{"compound": "As", "space_group": "Imma", "system": "at a pressure of 2 GPa", "method": "PET-OMat-S (machine-learned potential)", "remark": "doubtful: it includes the strain energy of another functional's geometry", "enthalpy relative to the Cmce structure [meV/atom]": -25.32}